First-principles data

r2SCAN molecular dynamics run on adsorbate-free buckled-dimer Si(100)-p(2×2) surface, one impact of a neutral 50 eV Ne atom, impacting along the normal, in-plane distances 1.79 Å from the uppermost Si and 0.84 Å from an Si 1.4 Å below the top, at 0 K (remark: one trajectory, not a mean) finished: greatest depth of the Ne (below the host's highest atom, negative above it) = 5.26 Å, closest approach of the projectile to any Si atom = 1.22 Å, greatest recoil energy of any of the slab's Si atoms = 9.34 eV